Compound & Symmetry & Functional & Result & experimental value \\
\hline
HfZr$_3$Au$_6$In$_6$ & I$\bar{4}$2m & PET-MAD-S 1.6 (machine-learned potential) & Hill shear modulus 30.76 GPa; Young's modulus (Voigt–Reuss–Hill average) 83.69 GPa; Γ-point frequency of the computational cell's topmost phonon branch 202.2 cm⁻¹; mixing energy relative to Zr$_2$Au$_3$In$_3$ and Hf$_2$Au$_3$In$_3$ in the P$\bar{4}$m2 structure 3.899 meV/atom & - \\
BaSrHf₂O₆ & Fm3̄m, #225 & DFT-PBE & Hill shear modulus 101.1 GPa; Young's modulus (Voigt–Reuss–Hill average) 250.8 GPa; Γ-point frequency of the computational cell's topmost phonon branch 816.1 cm⁻¹; polycrystalline Poisson's ratio ν (Hill average) 0.241; polycrystalline longitudinal sound velocity 6.170 km s⁻¹; v$_t$ (polycrystal) 3.604 km s⁻¹ & - \\
SnGe$_2$O$_6$ & C2 & SevenNet-l3i5+D3(BJ) (machine-learned potential) & Hill shear modulus 15.06 GPa; Young's modulus (Voigt–Reuss–Hill average) 39.11 GPa; Γ-point frequency of the computational cell's topmost phonon branch 834.9 cm⁻¹; mixing energy relative to GeO$_2$ and SnO$_2$ in the P3221 structure -7.701 meV/atom; polycrystalline Poisson's ratio ν (Hill average) 0.299; polycrystalline longitudinal sound velocity 3.408 km s⁻¹ & - \\
InSc$_3$Al$_2$N$_6$ & Cm & PET-OMat-S+D3(BJ) (machine-learned potential) & Hill shear modulus 52.52 GPa; Young's modulus (Voigt–Reuss–Hill average) 141.0 GPa; Γ-point frequency of the computational cell's topmost phonon branch 740.9 cm⁻¹; polycrystalline Poisson's ratio ν (Hill average) 0.342; polycrystalline longitudinal sound velocity 7.276 km s⁻¹; v$_t$ (polycrystal) 3.564 km s⁻¹ & - \\
Ga2Al3AsSb4 & Imm2 & PET-OMAD-S (machine-learned potential) & Hill shear modulus 28.76 GPa; Young's modulus (Voigt–Reuss–Hill average) 72.97 GPa; polycrystalline Poisson's ratio ν (Hill average) 0.269; Vickers hardness (empirical model) 4.343 GPa; polycrystalline longitudinal sound velocity 4.397 km s⁻¹; v$_t$ (polycrystal) 2.473 km s⁻¹ & - \\
CaSn$_3$Se$_4$ & Pm$\bar{3}$m & DFT-PBE & Hill shear modulus 27.98 GPa; Young's modulus (Voigt–Reuss–Hill average) 70.62 GPa; C$_{11}$ 119.3 GPa; C$_{12}$ 14.54 GPa; C$_{44}$ 17.87 GPa & - \\
FeCo8Se6S2 & I4/mmm & PET-OMat-S (machine-learned potential) & Hill shear modulus 44.81 GPa; Young's modulus (Voigt–Reuss–Hill average) 118.1 GPa; Γ-point frequency of the computational cell's topmost phonon branch 394.7 cm⁻¹; polycrystalline Poisson's ratio ν (Hill average) 0.318; polycrystalline longitudinal sound velocity 5.016 km s⁻¹; v$_t$ (polycrystal) 2.592 km s⁻¹ & - \\
La$_4$Al$_3$GaO$_{12}$ & R$\bar{3}$ & MACE-MPA-0 (machine-learned potential) & Hill shear modulus 97.34 GPa; Young's modulus (Voigt–Reuss–Hill average) 248.5 GPa; Γ-point frequency of the computational cell's topmost phonon branch 704.2 cm⁻¹; mixing energy relative to LaGaO$_3$ and LaAlO$_3$ in the R$\bar{3}$c structure 3.881 meV/atom; polycrystalline Poisson's ratio ν (Hill average) 0.277; polycrystalline longitudinal sound velocity 6.944 km s⁻¹ & - \\
HfZr$_3$N$_4$ & Pm$\bar{3}$m & PET-OMat-S (machine-learned potential) & Hill shear modulus 131.0 GPa; Young's modulus (Voigt–Reuss–Hill average) 333.2 GPa; Γ-point frequency of the computational cell's topmost phonon branch 474.2 cm⁻¹; mixing energy relative to HfN and ZrN in the Fm$\bar{3}$m structure 0.958 meV/atom; polycrystalline Poisson's ratio ν (Hill average) 0.272; polycrystalline longitudinal sound velocity 6.899 km s⁻¹ & - \\
Rb$_4$HCl$_3$ & P4/mmm & PET-MAD-S 1.6 (machine-learned potential) & Hill shear modulus 9.22 GPa; Young's modulus (Voigt–Reuss–Hill average) 23.03 GPa; C$_{11}$ 27.01 GPa; C$_{12}$ 15.04 GPa; C$_{13}$ 4.07 GPa; C$_{33}$ 36.98 GPa & - \\
TaNb3N4 & Pmm2 & PET-OMAD-S (machine-learned potential) & Hill shear modulus 190.6 GPa; Young's modulus (Voigt–Reuss–Hill average) 471.8 GPa; polycrystalline Poisson's ratio ν (Hill average) 0.238 & - \\
Au3CuSn4 & C2/m & PET-MAD-S 1.6 (machine-learned potential) & Hill shear modulus 24.06 GPa; Young's modulus (Voigt–Reuss–Hill average) 65.59 GPa & - \\
CoNiGeSi & P2$_1$/m & PET-OMat-S (machine-learned potential) & Hill shear modulus 64.58 GPa; Young's modulus (Voigt–Reuss–Hill average) 170.9 GPa & - \\
calcium zirconate & P3m1 & DFT-PBE & Hill shear modulus 35.36 GPa; Young's modulus (Voigt–Reuss–Hill average) 97.81 GPa; C$_{11}$ 226.9 GPa; C$_{12}$ 163.3 GPa; C$_{13}$ 87.22 GPa & CaZrO3 (Pnma): Young's modulus 180 GPa (ceramic) \\
HfZrTiGeO$_8$ & P2 & DFT-PBEsol & Hill shear modulus 50.94 GPa; Young's modulus (Voigt–Reuss–Hill average) 140.1 GPa; Γ-point frequency of the computational cell's topmost phonon branch 816.1 cm⁻¹; mixing energy relative to HfZrTi$_2$O$_8$ and HfZrGe$_2$O$_8$ in the P2 structure -3.236 meV/atom; polycrystalline Poisson's ratio ν (Hill average) 0.376; polycrystalline longitudinal sound velocity 6.663 km s⁻¹ & - \\
AlBNAs & Cm & PET-MAD-S 1.6 (machine-learned potential) & Hill shear modulus 33.69 GPa; Young's modulus (Voigt–Reuss–Hill average) 89.59 GPa; polycrystalline Poisson's ratio ν (Hill average) 0.330; polycrystalline longitudinal sound velocity 6.391 km s⁻¹; v$_t$ (polycrystal) 3.222 km s⁻¹; Debye temperature from elastic constants 425.0 K & - \\